{"compound": "KBa2Al2P4", "space_group": "C2/c", "method": "a learned potential, which relaxed it where DFT didn't", "MLIP-optimized volume [Å^3/atom]": 26.77, "formation energy after relaxation with a machine-learned potential only [eV per atom]": -0.882, "ML-predicted energy above hull at the ML-relaxed geometry [meV/atom]": 117}
{"compound": "LiNdSe2", "space_group": "I41/amd", "method": "r2SCAN+rVV10", "ΔE_f [eV per atom]": -1.90}
{"compound": "FeTiSiO5", "space_group": "C2/c, no. 15", "method": "r2SCAN", "ρ_calc [g/cc]": 3.88, "energy above the convex hull of competing phases [meV/atom]": 28, "cohesion energy [eV per atom]": 6.24}
{"compound": "Cs2Mn4SnAs2", "space_group": "I4/mmm, no. 139", "method": "r2SCAN+rVV10", "ρ_calc [g/cc]": 5.35, "energy above the convex hull of competing phases [meV/atom]": 59, "cohesion energy [eV per atom]": 3.20}
{"compound": "Sm5Mg12Ru4Cd3", "space_group": "Cmmm, no. 65", "method": "r2SCAN", "remark": "4f moments left out", "net spin moment [μB per atom]": 0.00}
{"compound": "β-Sn", "method": "PBE", "net spin moment [μB per atom]": 0.00}
{"compound": "VOF2", "space_group": "Cc, no. 9", "method": "r2SCAN+U fit to orders", "magnon bandwidth from energy mapping [meV]": 208, "θ_CW (fit to energies of magnetic configurations) [K]": 198, "magnon stiffness by total-energy mapping analysis [meV Å²]": 30}
{"compound": "K2Li4S3", "space_group": "I4/mmm, no. 139", "method": "r2SCAN", "ΔE_f [eV per atom]": -1.44}
{"compound": "LiCoSbO4", "space_group": "C2/m, no. 12", "method": "r2SCAN", "ΔE_f [eV per atom]": -1.61}
{"compound": "RbTaF6", "space_group": "Cmcm, no. 63", "method": "PBE", "volume [Å^3/atom]": 30.9}
{"compound": "CoO(OH)", "space_group": "Pmn2_1, no. 31", "method": "PBE0", "ΔE_f [eV per atom]": -1.22}
{"compound": "NaAgF4", "space_group": "I4/mcm, no. 140", "method": "PBEsol", "ΔE_f [eV per atom]": -1.70}
{"compound": "NaCrGe2O6", "space_group": "C2/c", "method": "r2SCAN+U", "remark": "the magnetic order is undecided", "largest atomic magnetic moment [μ_B]": 2.43, "saturation magnetisation μ_0M_s [T]": 0.31, "ferromagnetic stabilization energy relative to the lowest competing magnetic order [meV per magnetic atom]": 0.0}
{"compound": "CaBiO2Br", "space_group": "Cmcm, no. 63", "method": "optB86b-vdW", "ΔE_f [eV per atom]": -2.07}
{"compound": "Rb2HgNiF6", "space_group": "P4/mmm, no. 123", "method": "r2SCAN+U", "largest atomic magnetic moment [μ_B]": 1.72, "saturation magnetisation μ_0M_s [T]": 0.00, "ferromagnetic stabilization energy relative to the lowest competing magnetic order [meV per magnetic atom]": -33}
{"compound": "spinel Mn2FeO4", "space_group": "I4_1/amd, no. 141", "method": "r2SCAN+U", "volume [Å^3/atom]": 11.0}
{"compound": "LaNiIn4", "space_group": "Cmcm, no. 63", "method": "r2SCAN", "shear elastic modulus [GPa]": 36, "Young's modulus (Y) [GPa]": 93}
{"compound": "NaTl2VSe4", "space_group": "I-42m, no. 121", "method": "HSE06", "computed E_g [eV]": 2.00}
{"compound": "RbNiFeF7", "space_group": "Pc, no. 7", "method": "r2SCAN+U", "net spin moment [μB per atom]": 0.00}
{"compound": "Gd2CdSb4", "space_group": "P-4m2, no. 115", "method": "r2SCAN", "net spin moment [μB per atom]": 0.00}
{"compound": "Ti2Os4GeAs", "space_group": "P4/mmm, no. 123", "method": "r2SCAN", "volume [Å^3/atom]": 14.3}
{"compound": "Ca2ZrBe4Si2", "space_group": "P-3m1, no. 164", "system": "spin-restricted", "method": "r2SCAN", "bulk modulus [GPa]": 75}
{"compound": "Na4CoO4", "space_group": "P-1, no. 2", "method": "r2SCAN", "volume [Å^3/atom]": 13.5}
{"compound": "Rb3Ag3P2", "space_group": "R-3m", "method": "HSE06", "computed smallest valence-to-conduction band separation at the same k-point [eV]": 2.09}